Computed values

crystal; space group; system; theory; remark; result
Sn2TaBa3O9; P4/mmm, No. 123; -; DFT-HSE06; -; density of electronic states g(E) within roughly 0.4 eV on either side of the Fermi level 0.065 states/eV per atom
InCuAu; I4mm, No. 107; Sn incorporated on the In sublattice (SnIn), 11.1% Sn; DFT (LDA); -; density of electronic states g(E) within roughly 0.4 eV on either side of the Fermi level 0.306 states/eV per atom
Nb5Si3; Fmmm, No. 69; Zn incorporated on the Nb sublattice (ZnNb) (site 3 of 3), 1 in 20; r2SCAN+SOC; -; density of electronic states g(E) within roughly 0.4 eV on either side of the Fermi level 0.367 states/eV per atom
Hf6Fe5Ni; C2/m; Zn substituting for Fe (site 2 of 3), 1 in 10; r2SCAN+rVV10; doubtful: the cells may be in different spin or electronic states, so their differences needn't come from the stated change; "density of electronic states g(E) within roughly 0.4 eV on either side of the Fermi level 0.617 states/eV per atom; total magnetic moment per cell 4.947 μ_B"
PtCo4Ir3; P4mm, No. 99; -; DFT-PBEsol; -; "density of electronic states g(E) within roughly 0.4 eV on either side of the Fermi level 1.302 states/eV per atom; degree of spin polarisation around EF -15.61 %; largest on-site spin moment 1.726 μ_B"
Rh11MoTi4; P4/mmm, No. 123; middle pair; DFT (LDA); -; density of electronic states g(E) within roughly 0.4 eV on either side of the Fermi level 0.908 states/eV per atom
RuCoCu2; P4/mmm; Ag substituting for Ru, 1 in 9; DFT-r2SCAN; -; "density of electronic states g(E) within roughly 0.4 eV on either side of the Fermi level 0.740 states/eV per atom; degree of spin polarisation around EF -16.44 %; largest on-site spin moment 2.030 μ_B"
Al5Ba3; P63/mmc, No. 194; Ga incorporated on the Al sublattice (GaAl) (3-fold site), 1 in 20; MS-B86bl; -; density of electronic states g(E) within roughly 0.4 eV on either side of the Fermi level 0.433 states/eV per atom
Ti5Ni4P4; P-1; Co substituting for Ni, 1 in 8; BLYP; -; density of electronic states g(E) within roughly 0.4 eV on either side of the Fermi level 0.716 states/eV per atom
RuW2HfO8; Cmm2, No. 35; -; DFT-PBEsol; -; density of electronic states g(E) within roughly 0.4 eV on either side of the Fermi level 0.326 states/eV per atom
Ga12Al4AsN13P2; P3m1; far pair; DFT-HSE06; -; density of electronic states g(E) within roughly 0.4 eV on either side of the Fermi level 0.027 states/eV per atom
D022 TaPd3; I4/mmm; V substituting for Pd (site 1 of 2), 1 in 27; HISS; -; "density of electronic states g(E) within roughly 0.4 eV on either side of the Fermi level 0.259 states/eV per atom; degree of spin polarisation around EF 0.86 %; total magnetic moment per cell 2.052 μ_B; largest on-site spin moment 1.165 μ_B"
ZnCo2Y6; Immm, No. 71; Ta incorporated on the Y sublattice (TaY) (13-fold site), 1 in 24; DFT-PBEsol; -; density of electronic states g(E) within roughly 0.4 eV on either side of the Fermi level 0.973 states/eV per atom
Mn2EuAs2; P-3m1, No. 164; neutral vacant Eu site (VEu), 30-atom cell; DFT-PBEsol; -; "density of electronic states g(E) within roughly 0.4 eV on either side of the Fermi level 1.600 states/eV per atom; degree of spin polarisation around EF 9.63 %; total magnetic moment per cell 7.316 μ_B; largest on-site spin moment 6.671 μ_B"
RuB; P-6m2; N substituting for B, 25% N; BEEF-vdW; -; density of electronic states g(E) within roughly 0.4 eV on either side of the Fermi level 0.444 states/eV per atom
TiWTa4C6; P3m1, No. 156; Nb incorporated on the Ta sublattice (NbTa) (site 2 of 4), 1 in 16; r2SCAN+SOC; doubtful: the cells may differ in a second way, such as a distortion that only some of them made, so their differences needn't come from the stated change; density of electronic states g(E) within roughly 0.4 eV on either side of the Fermi level 0.297 states/eV per atom